We ran HSE06 on r2SCAN geometries on a Ga atom (bonded to 4 O at 1.84 to 1.87 Å) in amorphous oxide of In and Ga in the atomic ratio 3:1 (non-defective cell, melt-quench realization 3) (remark: such values missed their lab check; a learned potential made the glass) and found that its quadrupole coupling C_Q of ⁷¹Ga is 11.6 MHz. We ran LAK on r2SCAN geometries on a Ga atom (bonded to 4 O; 2.39 Å from the defect) at an O vacancy holding two H (charge +2; as one H on metal and a hydroxyl; the missing O was bonded to 2 Ga and 1 Zn; nearest metals Ga at 1.9 Å, Ga at 2.0 Å, Zn at 2.9 Å, Ga at 3.3 Å and Ga at 3.3 Å) in amorphous 1:3:2 indium-gallium-zinc oxide (remark: such values missed their lab check; a learned potential made the glass) and found that its quadrupole coupling C_Q of ⁷¹Ga is 15.1 MHz. When a Ga atom (bonded to 4 O at 1.82 to 1.84 Å) in non-crystalline InGaZnO$_4$ (non-defective cell, melt-quench realization 7) is calculated with HSE06 on r2SCAN geometries (remark: such values missed their lab check; a learned potential made the glass), the quadrupole coupling C_Q of ⁷¹Ga is -5.1 MHz. We ran HSE06 on r2SCAN geometries on a Ga atom (bonded to 4 O; 2.94 Å from the defect) at interstitial H (charge -1; as a hydroxyl; nearest metals Ga at 2.4 Å, Ga at 2.5 Å, Ga at 2.5 Å, Ga at 2.6 Å and Ga at 2.9 Å) in non-crystalline Ga$_2$O$_3$ (remark: such values missed their lab check; a learned potential made the glass; metals trap two of the electrons, and in HSE06 such forms are almost never as stable as charge +1) and found that its quadrupole coupling C_Q of ⁷¹Ga is -15.4 MHz. We ran LAK on r2SCAN geometries on a Ga atom (bonded to 4 O; 3.31 Å from the defect) at an O vacancy (charge 0; the missing O was bonded to 4 Ga; nearest metals Ga at 1.8 Å, Ga at 2.1 Å, Ga at 2.3 Å, Ga at 2.3 Å and Ga at 3.2 Å) in amorphous In-Ga oxide (In:Ga = 1:2) (remark: such values missed their lab check; a learned potential made the glass) and found that its quadrupole coupling C_Q of ⁷¹Ga is -7.8 MHz. When a Ga atom (bonded to 4 O and 1 H; to 5 O without the defect; 1.87 Å from the defect) at an O vacancy holding one H (charge +1; as H on metal; the missing O was bonded to 1 In, 2 Ga and 1 Zn; nearest metals Ga at 2.0 Å, Ga at 2.2 Å, Zn at 2.2 Å, In at 2.6 Å and Ga at 2.9 Å) in amorphous 2:3:1 indium-gallium-zinc oxide is calculated with r2SCAN (remark: such values missed their lab check; a learned potential made the glass; includes a lasting rearrangement of the glass), the quadrupole coupling C_Q of ⁷¹Ga is -12.2 MHz and the field-gradient asymmetry η is 0.85. When a Ga atom (bonded to 4 O; 3.45 Å from the defect) at interstitial H (charge -1; as a hydroxyl; nearest metals Zn at 2.5 Å, Zn at 2.6 Å, Ga at 2.9 Å, In at 3.4 Å and Ga at 3.5 Å) in amorphous In-Ga-Zn oxide (In:Ga:Zn = 1:1:2) is calculated with r2SCAN (remark: such values missed their lab check; a learned potential made the glass; metals trap two of the electrons, and in HSE06 such forms are almost never as stable as charge +1), the quadrupole coupling C_Q of ⁷¹Ga is 9.4 MHz and the field-gradient asymmetry η is 0.85. We ran r2SCAN on a Ga atom (bonded to 5 O; 2.45 Å from the defect) at interstitial H (charge -1; as a hydroxyl; nearest metals Zn at 2.3 Å, Ga at 2.4 Å, Zn at 2.9 Å, In at 2.9 Å and Ga at 3.0 Å) in amorphous In-Ga-Zn oxide (In:Ga:Zn = 1:2:1) (remark: such values missed their lab check; a learned potential made the glass; metals trap two of the electrons, and in HSE06 such forms are almost never as stable as charge +1; includes a lasting rearrangement of the glass) and found that its quadrupole coupling C_Q of ⁷¹Ga is -13.6 MHz and its field-gradient asymmetry η is 0.84. When a Ga atom (with a share of the trapped electrons; neighbours O at 1.88, 1.89 and 1.90 Å; nearest metal Ga at 2.42 Å; 3.06 Å from the defect) at an O vacancy holding one H (charge -1; as H on metal; the missing O was bonded to 3 Ga; nearest metals Ga at 1.8 Å, Ga at 2.4 Å, Ga at 2.5 Å, Ga at 2.6 Å and Zn at 3.0 Å) in amorphous oxide of Ga and Zn in the atomic ratio 2:1 is calculated with r2SCAN (remark: such values missed their lab check; a learned potential made the glass; metals trap two of the electrons, and in HSE06 such forms are almost never as stable as charge +1), the quadrupole coupling C_Q of ⁷¹Ga is -11.5 MHz and the field-gradient asymmetry η is 0.52. We ran r2SCAN on a Ga atom (bonded to 4 O at 1.79 to 1.89 Å) in amorphous 1:3:6 indium-gallium-zinc oxide (non-defective cell, melt-quench realization 1) (remark: such values missed their lab check; a learned potential made the glass) and found that its quadrupole coupling C_Q of ⁷¹Ga is 16.2 MHz and its field-gradient asymmetry η is 0.79. We ran r2SCAN on a Ga atom (bonded to 5 O; 3.53 Å from the defect) at interstitial H (charge +1; as a hydroxyl; nearest metals In at 2.4 Å, Ga at 2.5 Å, Ga at 2.6 Å, Ga at 2.8 Å and Ga at 3.0 Å) in amorphous 1:4:1 indium-gallium-zinc oxide (remark: such values missed their lab check; a learned potential made the glass) and found that its quadrupole coupling C_Q of ⁷¹Ga is -15.3 MHz and its field-gradient asymmetry η is 0.62. When a Ga atom (bonded to 4 O at 1.78 to 1.88 Å) in amorphous oxide of Ga and Zn in the atomic ratio 1:2 (non-defective cell, melt-quench realization 2) is calculated with HSE06 on r2SCAN geometries (remark: such values missed their lab check; a learned potential made the glass), the quadrupole coupling C_Q of ⁷¹Ga is 27.5 MHz. We ran HSE06 on r2SCAN geometries on a Ga atom (bonded to 6 O at 1.88 to 2.30 Å) in amorphous 4:1:1 indium-gallium-zinc oxide (non-defective cell, melt-quench realization 4) (remark: such values missed their lab check; a learned potential made the glass) and found that its quadrupole coupling C_Q of ⁷¹Ga is -22.9 MHz. When a Ga atom (bonded to 4 O; 2.91 Å from the defect) at interstitial H (charge +1; as a hydroxyl; nearest metals Ga at 2.4 Å, In at 2.7 Å, In at 2.8 Å, Ga at 2.9 Å and Zn at 3.0 Å) in amorphous In-Ga-Zn oxide (In:Ga:Zn = 2:1:1) is calculated with LAK on r2SCAN geometries (remark: such values missed their lab check; a learned potential made the glass), the quadrupole coupling C_Q of ⁷¹Ga is 14.0 MHz. When a Ga atom (bonded to 4 O; 2.65 Å from the defect) at an O vacancy (charge +2; the missing O was bonded to 3 Ga; nearest metals Ga at 2.1 Å, Ga at 2.6 Å, Ga at 2.7 Å, Ga at 3.1 Å and Ga at 3.4 Å) in amorphous oxide of In and Ga in the atomic ratio 1:5 is calculated with LAK on r2SCAN geometries (remark: such values missed their lab check; a learned potential made the glass; includes a lasting rearrangement of the glass), the quadrupole coupling C_Q of ⁷¹Ga is 14.5 MHz. When a Ga atom (bonded to 4 O; 3.35 Å from the defect) at an O vacancy holding one H (charge -1; as H on metal; the missing O was bonded to 1 In, 1 Ga and 2 Zn; nearest metals Zn at 1.9 Å, Ga at 1.9 Å, Zn at 2.4 Å, In at 3.2 Å and Ga at 3.4 Å) in amorphous 3:1:2 indium-gallium-zinc oxide is calculated with r2SCAN (remark: such values missed their lab check; a learned potential made the glass; it may ionize in a larger cell; metals trap two of the electrons, and in HSE06 such forms are almost never as stable as charge +1), the quadrupole coupling C_Q of ⁷¹Ga is -14.6 MHz and the field-gradient asymmetry η is 0.20. We ran HSE06 on r2SCAN geometries on a Ga atom (bonded to 5 O at 1.84 to 2.05 Å) in amorphous In-Ga-Zn oxide (In:Ga:Zn = 2:2:1) (defect-free, quenched sample 1) (remark: such values missed their lab check; a learned potential made the glass) and found that its quadrupole coupling C_Q of ⁷¹Ga is -29.6 MHz. We ran HSE06 on r2SCAN geometries on a Ga atom (bonded to 4 O at 1.82 to 1.85 Å) in amorphous 3:1:1 indium-gallium-zinc oxide (non-defective cell, melt-quench realization 4) (remark: such values missed their lab check; a learned potential made the glass) and found that its quadrupole coupling C_Q of ⁷¹Ga is 11.3 MHz.